DFT results

Crystal & System & Theory & Remark & Nuclear quadrupole interaction constant C_Q(¹¹⁵In) [MHz] & η$_Q$ \\
\hline
amorphous InGaZnO4 of low density (5.24 g/cm³) & In atom (bonded to 5 O; 4.00 Å from the defect) at an O vacancy holding one H (charge +1; as H on metal; the missing O was bonded to 1 In and 2 Zn; nearest metals Zn at 1.8 Å, In at 2.2 Å, Zn at 2.9 Å, Ga at 3.1 Å and Ga at 3.2 Å) & r²SCAN & such values missed their lab check, which had only other elements; a learned potential made the glass; the sign means little, as η is near 1 & 89 & 0.90 \\